1. Bi2Sb2SeTe5 (#8), nanosheet, thickness of 2 layers: DFT (LDA) cleaving energy 0.38 J/m^2
2. ordered W0.25Mo0.75S2 (#8), nanosheet, thickness of 2 layers: r2SCAN+D3(BJ) cleaving energy 0.47 J/m^2
3. Sn3Se4S2 (P-1), sheet, 2 layers: SevenNet-0+D3(BJ) (machine-learned potential) cleaving energy 0.32 J/m^2
4. CdZnCl2Br2 (#8), nanosheet, layer number N = 1: DFT (LDA) cleaving energy 0.13 J/m^2
5. Bi5SbTe9 (#8), nanosheet, layer number N = 1: PBE+D3(BJ) cleaving energy 0.44 J/m^2
6. CuTe2Cl (#14), nanosheet, layer number N = 1: PBE+D3(BJ) cleaving energy 0.43 J/m^2
7. iron dichloride (#166), nanosheet, layer number N = 1: rev-vdW-DF2 cleaving energy 0.24 J/m^2
8. arsenic mononitride (#36), nanosheet, layer number N = 1: DFT (LDA) cleaving energy 0.33 J/m^2
9. In2SeS (P3m1), sheet, 3 layers: PET-MAD-S 1.6+D3(BJ) (machine-learned potential) cleaving energy 0.29 J/m^2
10. ordered SnS0.5Se0.5 (#38), nanosheet, thickness of 4 layers: DFT (LDA) cleaving energy 0.57 J/m^2
11. TiSnS2Se2 (#10), nanosheet, thickness of 2 layers: DFT (LDA) cleaving energy 0.34 J/m^2
12. 3R-MoS2 (R3m), sheet, 4 layers: PET-OMat-S+D3(BJ) (machine-learned potential) cleaving energy 0.52 J/m^2